First-principles data

According to r2SCAN meta-GGA, AgZn2I5 in P1 has a crystallographic density Dx of 4.719 g/cc, a mean nearest-neighbour distance of 2.617 Å, an a of 6.828 Å, a b of 7.160 Å, a lattice parameter c of 7.818 Å and a mean interatomic distance between zinc and its 4 nearest neighbouring atoms of 2.635 Å.
According to DD-RSH-CAM, LaLu2F3At6 in Cm has a calculated Eg^dir of 3.718 eV.
According to GGA-PBEsol, Au2Al2SSe3 in C2 has a lowest ω_opt(Γ) (< 0 if imaginary) of 35.34 cm⁻¹, an average high-frequency dielectric constant of 8.631 and a directionally averaged long-wavelength refractive index of 2.938.
According to PET-OMAD-S (machine-learned potential), La2Zr2O7 in C2/m (remark: without LO-TO splitting) has an ω_max(Γ) of 752 cm⁻¹.
According to PET-MAD-S 1.6 (machine-learned potential), HgZn5Se6 in C222 has an incompressibility of 58 GPa.
At the DFT-LDA level, Sn2PbC in I-42d shows a near-Fermi-level density of states (DOS, window half-width ≈ 0.4 eV) of 0.164 states/eV per atom, a Hill shear modulus of 42.11 GPa, a VRH-averaged elastic modulus E of 105.8 GPa, a c11 of 118.4 GPa, a c12 of 43.33 GPa and a c13 of 57.70 GPa.
At the r2SCAN meta-GGA level, Rb3KS2 in P-4m2 shows a crystallographic density Dx of 2.626 g/cc, a mean nearest-neighbour distance of 3.321 Å, an a of 5.438 Å, a lattice parameter c of 7.689 Å and a mean distance d_avg of the 8 nearest atoms from the S site of 3.330 Å.
At the rev-vdW-DF2 level, MgMnSe2 in Cm (remark: not the ground state; doubtful: it includes the strain energy of another functional's geometry) shows a ΔEf of -0.8 eV per atom.
According to DFT-LDA, BaMnSnSb in Cmcm has a near-Fermi-level density of states (DOS, window half-width ≈ 0.4 eV) of 0.766 states/eV per atom, an electron spin polarization in an energy window around EF of -33.06 % and a largest single-site spin moment (m_max) of 3.441 Bohr magnetons.
According to HSE06 hybrid DFT, Co2NbSi2 in I4/mmm (on the lattice of Co2HfSi2) has a near-Fermi-level density of states (DOS, window half-width ≈ 0.2 eV) of 0.356 states/eV per atom.
According to r2SCAN meta-GGA, MgCd3Te4 in C2/m (remark: doubtful: the cells may differ in a second way, such as a distortion that only some of them made, so their differences needn't come from the stated change) has a mean nearest-neighbour distance of 2.916 Å.
At the HSE06+D3(BJ) level, ZrP2O6F2 in P-3m1 (+3% biaxial strain in the (0001) plane, other dimensions held) shows a calculated energy gap of 5.7 eV.
According to HSE06 hybrid DFT, Ti2VAlC2 in P6_3mc has a near-Fermi-level density of states (DOS, window half-width ≈ 0.4 eV) of 0.292 states/eV per atom.
At the PBEsol+D3(BJ) level, RbSr2O6I in R-3 shows a calculated energy gap of 2.7 eV.
At the GGA-PBEsol level, Cs4Mg2Zn2As3P in Fmm2 (remark: without LO-TO splitting) shows an ω_max(Γ) of 298 cm⁻¹.
At the r2SCAN meta-GGA level, VFeBi in P63/mmc (remark: doubtful) shows a net spin moment of 1.0 μB per atom.
According to r2SCAN meta-GGA, SrLiAuGeS2Se2 in P1 has an effective mass of electrons of 0.43 m_0.
At the GGA-PBEsol level, SiGe in Pnnm shows a ΔEf of 0.0 eV per atom.
According to HSE06 hybrid DFT, LaTiCu2Ga in I-4m2 (on the lattice of LaTiIr2Ga) has a calculated energy gap of 0.0 eV.
At the HSE06 hybrid DFT level, InAl2P2Sb in Imm2 (on the lattice of InAl2P2As) shows a calculated energy gap of 0.7 eV.
According to AM05, MgYAu2Hg2 in P-3m1 (on the lattice of MgYAu2Zn2) has a near-Fermi-level density of states (DOS, window half-width ≈ 0.2 eV) of 0.423 states/eV per atom.
At the HSE06 hybrid DFT level, HfPt4Se9Te in P3m1 shows a near-Fermi-level density of states (DOS, window half-width ≈ 0.4 eV) of 0.103 states/eV per atom.
At the GGA-PBEsol level, CoPtCu10 in C2/m (at 6 GPa) shows a near-Fermi-level density of states (DOS, window half-width ≈ 0.4 eV) of 0.570 states/eV per atom, an electron spin polarization in an energy window around EF of -41.85 % and a largest single-site spin moment (m_max) of 1.275 Bohr magnetons.
At the HSE06 hybrid DFT level, L12 MnNi3 in Pm-3m (+1.6% biaxial strain in the (001) plane) shows a near-Fermi-level density of states (DOS, window half-width ≈ 0.2 eV) of 0.328 states/eV per atom, an electron spin polarization in an energy window around EF of -25.14 %, a largest single-site spin moment (m_max) of 3.962 Bohr magnetons, a strain energy of 2.362 meV/atom and a direction-averaged in-plane stress σip (positive for tension) of 2.169 GPa. In the lab, unstrained MnNi3 (Pm-3m) shows an ordered moment of 3.2 μB (for Mn, ordered alloy).
According to r2SCAN+D3(BJ), InGa3Ge4O14 in R-3m has a highest zone-center phonon frequency of the computed cell of 920.9 cm⁻¹.
According to DFT-LDA, WRu2Ni in P4/mmm (on the lattice of NbRu2Ni) has a calculated energy gap of 0.0 eV.
According to GGA-PBEsol, Ba2Au2Ag2SnGe3 in C2 (remark: doubtful: the cell and its end members may not have kept one structure) has a BaAuAgGe2–BaAuAgSn2 mixing energy (I-4m2 endmembers as reference) of -4.969 meV/atom.
According to PBEsol+D3(BJ), SrMg3Si2 in Pn-3m (remark: doubtful: it includes the strain energy of another functional's geometry) has a Mg2Si–Sr2Si mixing energy (Fm-3m endmembers as reference) of 153.5 meV/atom.
According to RS-DDH, Y2H2SOSe2 in Pm has a calculated energy gap of 2.9 eV.
According to HISS, TaVC in Cm has a calculated energy gap of 0.0 eV.
According to PET-OMat-S (machine-learned potential), CoPdNi4 in P3m1 (+1.2% uniaxial strain along [11-20]) has an average volume per atom of 12 Å^3/atom.
According to PET-MAD-S 1.6 (machine-learned potential), PbZn4S3Se2 in C2/m has a ΔEf of -0.6 eV per atom.